Within MACE-MPA-0 (machine-learned potential), MoGeAs (P4/nmm) (remark: without LO-TO splitting) is found to have a top zone-centre optical mode of 252 1/cm.
Within optPBE-vdW, Ba2HFCl2 (P-4m2) (remark: without LO-TO splitting) is found to have a top zone-centre optical mode of 827 1/cm.